Formula; Space group; System; Functional; Remark; Result
wurtzite zinc oxide; -; Si-Mg pair (Si_Zn–Mg_Zn), charge +2, atom: Mg with 4 O at 1.94 to 2.06 Å, part of the defect; r2SCAN; -; ground-state Bader charge of Mg 1.67 e
SrTiO₃ (perovskite, 8 f.u.) with La-for-Sr substitution (×2) and Sr vacancy (×1); -; lowest arrangement found, stress-free, space group P-4m2, pseudocubic axes a ≤ b ≤ c, single domain at 0 K and fixed strain; LDA; "the same calculation in r2SCAN+rVV10 missed its lab check; omits the quantum motion that keeps real SrTiO3 non-polar"; "differential permittivity along c averaged over fields from −1 to +1 MV/cm 169; P_ind along c (E = 1 MV/cm) 14.86 μC/cm²; charged energy density for a c-axis field of 1 MV/cm 6.40 J/cm³"
IGZO (InGaZnO₄); P2/m, No. 10; vacancy-vacancy pair (V_Zn–V_O), ordered cation arrangement, at the O site with 2 Ga and 2 Zn nearest neighbours, mean distance 1.99 Å, net magnetization 0 μB in charge state +2 and 1 μB in charge state +1, metastable structure in charge state +1; r²SCAN + one-dimensional multiphonon theory with HSE06 coupling; "one charge is never the lowest (negative U); one charge would lose its carrier to a band; from an extrapolated curve; other routes probably dominate; near or past the s-wave limit, so it only shows fast capture; such values missed their lab check badly, and real capture can be far faster"; direct multiphonon-emission cross section for conduction-band electron capture at 300 K, q = +2 7.7e-17 cm²
gas-phase reaction TeCl(OSiMe3) → TeCl + OSiMe3; -; -; a collision-limit estimate on ωB97M(2)//PBE0-D3(BJ); "not checked against measurements; spin-orbit coupling is treated only roughly"; "log10 of the upper limit to the high-pressure-limit rate constant (s⁻¹) at 200 °C -13.2; log10 of the upper limit to the high-pressure-limit rate constant (s⁻¹) at 300 °C -7.7; log10 of the upper limit to the high-pressure-limit rate constant (s⁻¹) at 400 °C -3.8"
gas-phase dissociative ionization e⁻ + WOCl4(SMe2) → WCl4(SMe2) + O⁺ + 2 e⁻; -; -; PBE0-D3(BJ)//ωB97X-D3(BJ); not checked against measurements; 0 K thermochemical limit for the reaction 19.35 eV
gas-phase reaction GaF3(OMe2) → GaF3 + Me2O; -; -; a collision-limit estimate on CCSD(T)//PBE0-D3(BJ); not checked against measurements; "log10 of the upper limit to the high-pressure-limit rate constant (s⁻¹) at 200 °C 3.1; log10 of the upper limit to the high-pressure-limit rate constant (s⁻¹) at 300 °C 5.6; log10 of the upper limit to the high-pressure-limit rate constant (s⁻¹) at 400 °C 7.3"
clean TiN(100) surface; -; reaction acetone → C3H5O* + H* (by C-H scission, with the H going to the surface's N), 1.16 nm² of surface per supercell; optB88-vdW//r²SCAN+rVV10; "r2SCAN+rVV10 missed its lab check on barriers; its electronic state is in doubt"; "activation energy Ea referenced to the adsorbed state 1.10 eV; apparent barrier (transition state vs. separated reactants) -0.05 eV"
α-quartz SiO2; P3221; C on Si's site; DD-RSH-CAM; -; lowest stable charge state -2 e